We ran r2SCAN meta-GGA on MgCo3Ru3P4 (P-6m2) and found that its volume is 12 Å³ per atom.
We ran r2SCAN meta-GGA on Zn6Ba5 (Cmmm) and found that its N(E_F) is 0.93 per eV per atom.